| Compound | Symmetry | Case | Functional | Average nearest-neighbor outward relaxation at the defect site [Å] | Displacement d_max of the most displaced host atom [Å] |
|---|---|---|---|---|---|
| CsOs2O6 | I41/amd, no. 141 | neutral Cs-site vacancy (V(Cs)), supercell size: 36 atoms | GGA-PBEsol | 0.059 | 0.174 |